Ga3AlAs4 in P-4m2, #115, neutral gallium vacancy (site 1 of 2), under +1% of biaxial strain in the (001) plane, 32-atom cell by PBEsol => calculated largest gap near E_F 0.576 eV, calculated E_gap (HOMO-LUMO) 0.000 eV; vs measured: Ga0.75Al0.25As (alloy, F-43m): band gap = 1.81 eV (film, 300 K, direct, reflectivity)
Hf2ZrTiO8 in I-42m, #121, substitutional scandium impurity at the zirconium site, 1 in 4 by optB88-vdW (remark: doubtful: it includes the strain energy of another functional's geometry) => ΔE_sub 2.39 eV
CaHgF4 in Cmmm, #65 by rSCAN => calculated energy gap 3.10 eV
HfZr2N3 in P-3m1, #164 by vdW-DF-C09 (remark: doubtful: it includes the strain energy of another functional's geometry) => E_form -2.25 eV per atom